Calculated properties

Pt$_{2}$In$_{3}$ [P-3m1], iridium dopant on a platinum site, 1 in every 12 substituted | HSE12s | density of states within about 0.4 eV of the Fermi energy 0.212 states/eV per atom